Simulation summary

NpNi2Ge2 (I4/mmm), (100) surface, 4.0 Å film
functional: HSE
remark: not the ground state
magnetic moment: 0.85 μB/atom

RhNiSi2 (P4mm), Cu-for-Ni substitution, 1 out of 8
functional: GGA-PBEsol
energy of substitution: 0.71 eV

Mg2Cd3ZnTe6 (Cm)
functional: GGA-PBEsol
formation energy per atom: -0.52 eV/atom

AlSb, Br-for-Sb substitution, 1 out of 16
functional: GGA-PBEsol
remark: doubtful: the moment doesn't fit the electron count, so bands are partly filled on this k-mesh
total spin magnetic moment of the cell: 1.161 μ_B
highest spin magnetic moment among all atomic sites: 0.056 μ_B

ordered InTe0.5Se0.5 (R-3m)
functional: PET-MAD-S 1.6 (machine-learned potential)
B0: 46 GPa

AlNbC2 (R-3m)
functional: r²SCAN+SOC
electronic density of states near the Fermi level (within about 0.2 eV): 0.153 states/eV per atom
average band velocity magnitude at EF: 7.253 10⁵ m/s

ScPd6Ga2 (C2/m)
functional: HSE
theoretical band gap: 0.00 eV

SnZr2MoS8 (C2/m), neutral native Zr interstitial, simulation box of 24 atoms
functional: r²SCAN
max. displacement of host atoms: 0.199 Å

In2Si2O7 (Fd-3m), Nb-for-Si substitution, 1 out of 8
functional: r²SCAN+rVV10
energy of substitution: 1.86 eV

CaTiO3 (Imma), neutral O vacancy (3-fold site), 40-atom cell
functional: r²SCAN+D3(BJ)-ATM
remark: doubtful: the moment doesn't fit the electron count, so bands are partly filled on this k-mesh
total spin magnetic moment of the cell: 1.556 μ_B
highest spin magnetic moment among all atomic sites: 0.112 μ_B

NbPt3 (I4/mmm), neutral vacancy on the Nb sublattice, simulation box of 36 atoms
functional: BEEF-vdW
electronic density of states near the Fermi level (within about 0.4 eV): 0.655 states/eV per atom

MgFe6Ge6 (P6/mmm), neutral vacancy on the Ge sublattice (site 2 of 3), simulation box of 39 atoms
functional: PBEsol+DMFT
long-time d-shell moment in the paramagnet (maximum over sites): 1.470 μ_B
largest instantaneous d-shell moment m_inst: 2.168 μ_B